Computed values

Ge$_{2}$Si$_{5}$C(100) slab (I-4), 13.2 Å film / HSE06@PBE / calculated band gap: 0.9 eV
NbNBr (P3m1), free-standing 2D crystal, 1 layer / PBE+D3(BJ) / mean distance to the nearest neighbour: 2.283 Å / height between the outermost atoms: 2.754 Å / lattice constant a: 3.291 Å
Cd2STe (P3m1), neutral Cd vacancy (next to 3 S and 1 Te), 36-atom cell, from the pure elements / PET-MAD-S 1.6 (machine-learned potential) / formation energy: 2.6 eV
antifluorite Li$_{2}$S(110) slab, 8.1 Å film / r²SCAN (remark: doubtful) / calculated band gap: 4.2 eV
GeGaSbTe4 (R3m), sheet, 1 layer / rVV10 / calculated band gap: 0.0 eV
Pt$_{5}$Cu$_{3}$Al$_{2}$ (C2/m), Co$_{Pt}$ (next to 6 Cu and 6 Pt), 1 in 15 / PBEsol / lattice constant a: 4.790 Å / lattice constant b: 13.81 Å / lattice constant c: 4.438 Å / mean distance from the doped site to its 12 nearest neighbours: 2.632 Å / change in volume per atom: -1.116 %
SnGeS$_{4}$ (P2/m) / PBE+D3(BJ) / mean distance from S to its 3 nearest neighbours: 2.501 Å
Hf$_{2}$CN (R-3m), neutral C$_{N}$, 28-atom cell / PBEsol / mean outward shift of the defect site's first shell of neighbours: -0.009 Å / largest shift of a host atom: 0.012 Å